r2SCAN predicts that Cu2ZnGeTe3Se in Cm has an alloy formation enthalpy from the I-42m parent compounds Cu2ZnGeTe4 and Cu2ZnGeSe4 of 10.90 meV per atom.
PBEsol predicts that ordered LaGa0.5Al2.5 in #38 has an electronic density of states near the Fermi level (within about 0.4 eV) of 0.349 states/eV per atom.
PBEsol+DMFT predicts that BaCaCo5Ge4 in #8 has a max. long-lived d moment (PM state) of 0.550 Bohr magnetons, a largest instantaneous d-electron local moment of 1.491 Bohr magnetons and a mass enhancement m*/m of 1.558.
MACE-MPA-0 (machine-learned potential) gives Be2Sn2PAs3 in #5 a VRH shear modulus G of 37.81 GPa, a Young's modulus (Voigt–Reuss–Hill average) of 95.41 GPa, a Poisson's ratio νH in the Hill approximation of 0.262, a longitudinal wave speed cL in a polycrystal of 4.922 km/s, a polycrystalline transverse sound velocity of 2.796 km/s and a Debye temperature ΘD from the average sound velocity of 330.6 K.
PBEsol+DMFT gives a Cr_Rh× center in CrIr2Rh in #119 (32-atom cell) a max. long-lived d moment (PM state) of 1.276 Bohr magnetons and a largest instantaneous d-electron local moment of 2.392 Bohr magnetons.
PET-OMAD-S (machine-learned potential) gives CaHf4Zn5 in P4/mmm (remark: without LO-TO splitting) a maximum zone-center phonon frequency (no LO-TO splitting) of 205 cm-1.
HSE06 predicts that Bi substituting for Sb in rhombohedral Sb2Te3 in R-3m (1 in 14) has a calculated max. energy gap near EF of 0.555 eV and a calculated highest occupied to lowest unoccupied eigenvalue gap of 0.555 eV. When undoped Sb2Te3 (R-3m) is measured, the band gap is 0.3 eV (300 K).
HSE06 predicts that Y3Fe4Ga4 in #217 has a calculated electronic band gap of 0.00 eV.
r2SCAN+D3(BJ) gives BaCdOS(11-20) surface in #186 (6.3 Å film) an IP of 4.79 eV.
HSE06 predicts that InGa3Se4Te2 in Cm has a formation energy of -0.57 eV per atom.
r2SCAN predicts that the (110) surface of V2MnRu3 in P4/mmm (8.5 Å film) (remark: not the ground state; doubtful) has a calculated electronic band gap of 0.00 eV.
HSE06 predicts that Ag2HgSiS3Te(010) surface in #8 (7.9 Å film) has a calculated electronic band gap of 2.35 eV.
SCAN+rVV10 gives ordered Ta0.5Nb0.5P(010) surface in #7 (4.7 Å film) (remark: doubtful: it includes the strain energy of another functional's geometry) a surface energy of 2.32 J m-2.
PBEsol gives Cr2CoGe in #216 (remark: doubtful) a reflectance R at λ = 589 nm of 65.59 %, a n(589 nm) of 4.843, an optical extinction coefficient at a wavelength of 589 nm of 4.707, a n(193 nm) of 1.440 and an optical extinction coefficient at a wavelength of 193 nm of 2.051.
HISS gives the (100) surface of Na2PdSe2 in Cmc21 (7.4 Å film) a calculated Eg^dir of 1.150 eV.
PBEsol gives CoNiCu6(11-20) surface in #160 (6.2 Å film) an E_vac − EF of 4.54 eV.